Simulation summary

## V5Se2 (I4/mmm)
vdW-DF3-opt1 results
E_form: -0.4 eV atom⁻¹

## LiTiIrSn (F-43m)
BLYP results
E_form: -0.6 eV atom⁻¹

## Cs2H4AsPO8 (C2)
PBEsol results
E_form: -1.7 eV atom⁻¹

## ordered BeSn0.5Ge0.5P0.5As1.5 (P1)
r2SCAN results
E_form: -0.3 eV atom⁻¹